{"compound": "bulk SrF2", "space_group": "Fm-3m", "system": "etch reaction SrF2(s) + NH3(g) → SrF(NH2)(g) + HF(g)", "method": "rev-vdW-DF2//r²SCAN+rVV10", "remark": "only r2SCAN+rVV10 has a lab check's verdict", "energy of the overall reaction per atom removed [eV]": 5.84}
{"compound": "ZrO2 (bulk)", "space_group": "P21/c", "system": "etch reaction ZrO2(s) + 4 CH3OH(g) → Zr(OCH3)4(g) + 2 H2O(g)", "method": "ωB97M-V//r²SCAN+rVV10", "remark": "only r2SCAN+rVV10 has a lab check's verdict", "energy of the overall reaction per atom removed [eV]": 1.88}